formula  symmetry  theory  result
FeHgF6  No. 2  r2SCAN+U  electron density of states mass 3.9 m_e; effective density of conduction states at 300 K 1.9e+20 per cm³; distance to the next conduction band of its spin 1.52 eV; hole mass 3.0 m_e; hole density of states mass 5.7 m_e; effective density of valence states at 300 K 3.5e+20 per cm³
CaBaSi  No. 62  r2SCAN + spin-orbit coupling  r2SCAN gap with the coupling 0.44 eV
Ga3CuTi4  No. 123  DFT-r2SCAN  elastic constant (C11) 218 GPa; elastic constant (C12) 67.3 GPa; elastic constant (C13) 97.4 GPa; elastic constant (C33) 200 GPa; elastic constant (C44) 111 GPa; elastic constant (C66) 57.6 GPa
PtPdMgSc  No. 99  DFT-r2SCAN  states at the Fermi level 0.44 per eV per atom
Ru2LaCaGe2  No. 99  DFT-r2SCAN  states at the Fermi level per eV per atom of its element (Ca 3d) 0.54; states at the Fermi level per eV per atom of its element (La 5d) 0.98; states at the Fermi level per eV per atom of its element (La 4f) 0.083; states at the Fermi level per eV per atom of its element (Ru 4d) 0.52; states at the Fermi level per eV per atom of its element (Ge 4s) 0.014; states at the Fermi level per eV per atom of its element (Ge 4p) 0.35
AlCuHf  No. 187  DFT-r2SCAN  width of hyperbolic range 0.00 eV; mean interband ε2 from 800 to 2500 nm 24
BaCu2S2  Fddd  DFT-r2SCAN  distance to the next valence band 0.03 eV
Cs3AuPo  P63/m  r2SCAN+rVV10  nearest neighbours (Au–Au) 2.72 Å; nearest neighbours (Cs–Au) 3.42 Å; nearest neighbours (Cs–Po) 3.90 Å